DFT results

SevenNet-l3i5+D3(BJ) (machine-learned potential) run on CdMgO6Zn4 (Cm), uniaxial strain ε = -1.6% along [010] finished: V/N = 13 Å³ per atom
PBEsol run on GeHf2O8Si (P2/m) (remark: without LO-TO splitting) finished: ω_max(Γ) = 858 cm^-1
PBE run on ordered KCl0.5Br0.5 (P4/mmm), pressure: 1.5 GPa finished: average electron effective mass = 0.41 m0
PBE run on CoCl2, sheet, +4% uniaxial strain along a shortest lattice vector, other dimensions held finished: CBM depth below vacuum = 5.9 eV